DFT results

SrCu [R-3m, rhombohedral], -3% uniaxial strain parallel to [0001] | WC | average DOS within approximately ±0.2 eV of the Fermi level: 0.566 states/eV per atom | mean Fermi velocity ⟨v_F⟩: 4.822 10⁵ m/s
CoNiSi2 [Pmc2_1, orthorhombic] | r²SCAN | average DOS within approximately ±0.2 eV of the Fermi level: 0.298 states/eV per atom
HfPdAuGa [F-43m] | HISS | average DOS within approximately ±0.2 eV of the Fermi level: 0.279 states/eV per atom | mean Fermi velocity ⟨v_F⟩: 8.320 10⁵ m/s
Rh2PdAl [P4/mmm] | GGA-PBEsol | average DOS within approximately ±0.2 eV of the Fermi level: 0.787 states/eV per atom | mean Fermi velocity ⟨v_F⟩: 4.272 10⁵ m/s | shear modulus (VRH average): 86.15 GPa | aggregate Young's modulus Y (VRH): 229.4 GPa | elastic modulus C11: 313.4 GPa | elastic modulus C12: 157.0 GPa
Mn3Pb [Cmcm, orthorhombic] | r²SCAN | average DOS within approximately ±0.2 eV of the Fermi level: 0.700 states/eV per atom | spin polarization around the Fermi energy: -57.13 % | largest local spin magnetic moment μ_spin: 4.014 μB
La2AgSi [Fm-3m, cubic] | HSE06 | average DOS within approximately ±0.2 eV of the Fermi level: 0.637 states/eV per atom | mean Fermi velocity ⟨v_F⟩: 3.382 10⁵ m/s
OsCuAl [P4/nmm, tetragonal] | LDA (VWN) | average DOS within approximately ±0.2 eV of the Fermi level: 0.514 states/eV per atom
WPt5 [P-62m, hexagonal], +3% uniaxial strain parallel to [1-100] | LDA | average DOS within approximately ±0.2 eV of the Fermi level: 1.089 states/eV per atom